Calculated properties

Crystal	Symmetry	Case	Theory	Remark	Result
FePd2Cu	I4/mmm	-	LDA (VWN)	-	net magnetic moment 0.94 μB per atom
monoclinic TiMoSi4	C2/m	(001) face, thickness t = 7.1 Å	PET-MAD-S 1.6 (machine-learned potential)	-	surface energy 1.56 J/m²
trigonal NaLiCa2In2F12	P3	-	TM	doubtful: it includes the strain energy of another functional's geometry	energy of mixing from NaCaInF6 and LiCaInF6 in the P3 structure 2.864 meV/atom
RbLiBr2	P4/nmm	(100) surface, 10.0 Å film	TASK	doubtful: the result may have an error that comes from the set-up or the analysis	theoretical smallest direct gap 6.656 eV
monoclinic GaCl (gallium(I) chloride)	C2/m	nanosheet, 1L	r²SCAN+D3(BJ)	-	cleavage energy 0.18 J/m²
tetragonal Mg12Sc	I4/mmm	-	HSE	doubtful: it includes the strain energy of another functional's geometry	formation energy 0.05 eV per atom
cubic MoPtNi4	F-43m	neutral Mo on the Ni site (MoNi), 24-site supercell	r²SCAN+rVV10	-	density of states within about 0.4 eV of the Fermi level 0.911 states/eV per atom
tetragonal PdPtSi	P4/nmm	-	r²SCAN	-	bulk modulus 187 GPa
Ga4P2AsSb	Pm	neutral Ga vacancy (next to 3 P and 1 Sb), 32-atom cell, from the pure elements	r²SCAN	-	formation energy 3.00 eV
orthorhombic Ir2AuZn4	Cmmm	Al substitutional on Zn (AlZn) (11-fold site), 1 in every 16 substituted	HSE	-	density of states within about 0.4 eV of the Fermi level 0.201 states/eV per atom
hexagonal Ti2RhPtGa2	P-6m2	neutral Ga on the Ti site (GaTi), 36-site supercell	r²SCAN	-	mean outward shift of the defect site's first shell of neighbours 0.005 Å; largest shift of a host atom 0.107 Å
Nb2WAlC2	P63mc	neutral C vacancy (next to 6 Nb), 48-atom cell, from the pure elements	PET-OMat-S (machine-learned potential)	-	formation energy 1.13 eV